First-principles data

Crystal & Symmetry & Case & Method & Remark & Surface energy γ [J/m2] \\
\hline
(0001) hexagonal NbBeB surface & P$\bar{6}$m2 & - & r²SCAN & - & 3.85 \\
(212) monoclinic SnGe surface & P2$_{1}$/m & - & r²SCAN & - & 0.83 \\
(100) tetragonal FeCo$_{2}$Rh$_{2}$ surface & P4/m & - & r²SCAN & - & 2.31 \\
(21$\bar{3}$0) hexagonal InMo$_{3}$S$_{3}$ surface & P6$_{3}$/m & - & r2SCAN+rVV10 & - & 0.33 \\
(100) cubic Ti$_{7}$TaC$_{8}$ surface & Fm$\bar{3}$m & - & r²SCAN & - & 1.75 \\
(001) tetragonal PrNd$_{3}$ surface & I4/mmm & - & r²SCAN & - & 0.84 \\
Cu3ZnTe4 & P3m1 & (11-20) surface & r2SCAN+rVV10 & - & 0.46 \\
(11$\bar{2}$2) hexagonal YFe$_{3}$Si$_{2}$ surface & P6/mmm & - & r²SCAN & - & 2.19 \\
(0001) trigonal MgZnScAlS$_{5}$ surface & P3m1 & - & r2SCAN+rVV10 & - & 0.19 \\
MgTi2CN2 & P-3m1 & (01-12) surface & GGA-PBEsol & - & 1.41 \\
(101) tetragonal In$_{2}$GeS surface & I$\bar{4}$2d & - & r2SCAN+rVV10 & - & 0.74 \\
(110) monoclinic Cs$_{3}$GeTeS$_{3}$ surface & C2/m & - & r²SCAN & - & 0.15 \\
(110) cubic LiCuTe surface & F$\bar{4}$3m & - & r2SCAN+rVV10 & - & 0.69 \\
(001) tetragonal LiSrCuGeSe$_{4}$ surface & I$\bar{4}$ & - & r2SCAN+rVV10 & - & 0.52 \\
(20$\bar{1}$) monoclinic Fe$_{7}$Al surface & C2/m & - & r²SCAN & - & 2.59 \\
trigonal lithium oxide (Li$_{2}$O) & P$\bar{3}$ & (01$\bar{1}$1) facet & r²SCAN & - & 0.60 \\
(20$\bar{1}$) triclinic Sc$_{2}$Fe surface & P$\bar{1}$ & - & r²SCAN & - & 1.34 \\
(100) orthorhombic Co$_{4}$NiIr$_{5}$ surface & Amm2 & - & r²SCAN & - & 2.26 \\
(031) orthorhombic Fr$_{5}$Sr$_{3}$PtBi$_{3}$ surface & Pmn2$_{1}$ & - & r2SCAN+rVV10 & perhaps lowered by a distortion & 0.36 \\
Co3Se4 & C2/c & (100) surface & r²SCAN & - & 0.38 \\
tetragonal thorium oxytelluride (ThOTe) & P4/nmm & (001) facet & r2SCAN+rVV10 & - & 0.28 \\
(001) tetragonal FePd$_{2}$ZnP surface & P4/nmm & - & r²SCAN & - & 1.19 \\
orthorhombic magnesium orthosilicate (Mg$_{2}$SiO$_{4}$) & Pnma & (101) facet & r²SCAN & - & 0.91 \\
orthorhombic cadmium selenate (CdSeO$_{4}$) & Cmcm & (011) facet & r2SCAN+rVV10 & - & 0.66 \\
(211) cubic Mn$_{2}$CuGa surface & Fm$\bar{3}$m & - & r²SCAN & - & 1.44 \\
(11$\bar{2}$0) rhombohedral MgScAlO$_{4}$ surface & R3m & - & r²SCAN & - & 1.42 \\
(011) triclinic CdBr$_{2}$Cl$_{3}$ surface & P1 & - & r2SCAN+rVV10 & - & 0.19 \\
(101) orthorhombic copper germanide surface & - & - & r²SCAN & - & 1.11 \\
(212) tetragonal ZrIr$_{2}$Pt surface & P4/mmm & - & r²SCAN & - & 2.72 \\
(111) cubic MoFeGe surface & F$\bar{4}$3m & no spin & r2SCAN+rVV10 & - & 2.81 \\
(114) tetragonal BaPtI$_{4}$ surface & I4/mcm & - & r²SCAN & - & 0.18 \\
(0001) trigonal Th$_{2}$PaAuAs$_{2}$ surface & P$\bar{3}$m1 & - & r2SCAN+rVV10 & - & 1.54 \\